compound & space group & method & enthalpy of formation [eV per atom] \\
\hline
Cr3Si-type V$_3$Pt & - & BLYP & -0.4 \\
HfTaGe$_4$ & C2/m & DFT (r2SCAN) & -0.2 \\